First-principles data

Crystal, Space group, Case, Method, Remark, net unpaired spin inside the atomic Voronoi polyhedron [electrons]
HfO2, Pca21, "F on O's site next to La on Hf's site, charge -1, spin 1/2, on the O site with 3 Hf at a mean 2.10 Å, about C1 symmetry, nucleus: Hf with 7 O at 2.05 to 2.25 Å, 3.14 Å from the atom with the most spin", PBEsol on HSE06 geometries, this charge is never the stable one; the electron may be partly the host's own, 0.201
4H-SiC, P63mc, "Si on C's site next to vanadium (V, which isn't a vacancy) on Si's site, 4H polytype, charge +2, spin 1/2, on the hexagonal site of C and the hexagonal site of Si, about Cs symmetry, nucleus: Si with 3 C at 1.77 to 1.92 Å and 1 V at 2.17 Å, 2.17 Å from the atom with the most spin, mean of 3 alike", PBEsol on HSE06 geometries, -, 0.012